We ran r²SCAN on ZrSb [P213] and found that its formation energy is -0.81 eV per atom.
We ran r2SCAN+rVV10 on Tl$_4$HgBr$_6$ [P4/mnc] and found that its formation energy is -0.86 eV per atom.
When Pd$_4$CdAl$_3$ [Im$\bar{3}$m] is calculated with GGA-PBEsol, the formation energy is -0.74 eV per atom.
We ran r²SCAN on Li$_3$(N$_3$)Br$_2$ [C2] and found that its formation energy is -0.94 eV per atom.
When Ag$_2$ZrBr$_6$ [R$\bar{3}$] is calculated with r2SCAN+rVV10, the formation energy is -1.07 eV per atom.
We ran r²SCAN on CsV3O6(SeO3)(TeO3) [P63] and found that its formation energy is -2.00 eV per atom.
In experiments on GaSe (phase not stated), the formation enthalpy is -35 kcal/mol (298 K, combustion calorimetry). We ran r2SCAN+rVV10 on GaSe [C2/m] and found that its formation energy is -0.65 eV per atom.
We ran r²SCAN on NaHTe [P2$_1$/m] and found that its formation energy is -0.49 eV per atom.
We ran r²SCAN on Au$_2$InAl$_2$ [I4/mmm] and found that its formation energy is -0.26 eV per atom.
When Pt$_2$Ga$_3$ [P$\bar{3}$m1] is calculated with optB86b-vdW, the formation energy is -0.57 eV per atom.
We ran r2SCAN+rVV10 on Nb2TeSI2 [Imm2] and found that its formation energy is -0.83 eV per atom.
When CaRhH$_3$ [Pm$\bar{3}$m] is calculated with GGA-PBEsol, the formation energy is -0.65 eV per atom.
We ran r²SCAN on HoPd2Tl [Fm-3m] and found that its formation energy is -0.71 eV per atom.
We ran r²SCAN on KTiO(BO$_3$) [P3c1] and found that its formation energy is -2.80 eV per atom.
When Ti$_2$Pd$_3$Pt$_3$ [P6$_3$/mmc] is calculated with r²SCAN, the formation energy is -0.83 eV per atom.
When CoCuSi$_4$ [R$\bar{3}$m] is calculated with GGA-PBEsol, the formation energy is -0.26 eV per atom.
When PbThI$_6$ [P312] is calculated with rev-vdW-DF2, the formation energy is -0.99 eV per atom.
We ran r2SCAN+rVV10 on LaCuZnAs2 [P3m1] and found that its formation energy is -0.84 eV per atom.
When Zr$_3$Pb [Pm$\bar{3}$m] is calculated with r²SCAN, the formation energy is -0.22 eV per atom.
When Cs2In3 [I4/mmm] is calculated with r²SCAN, the formation energy is -0.31 eV per atom.
When Cs$_2$B$_4$O$_7$ [P$\bar{1}$] is calculated with r2SCAN+rVV10, the formation energy is -2.57 eV per atom.
When CaRhSb [Pnma] is calculated with r²SCAN, the formation energy is -0.90 eV per atom.
When K$_2$GeAs$_2$ [P$\bar{4}$m2] is calculated with r2SCAN+rVV10, the formation energy is -0.26 eV per atom.
We ran r²SCAN on MgAlGe [P4/nmm] and found that its formation energy is 0.00 eV per atom.